Calculated properties

[r²SCAN+rVV10] Pb2Se3 [#167], +0.5% (0001) biaxial strain: volume = 31 Å³/atom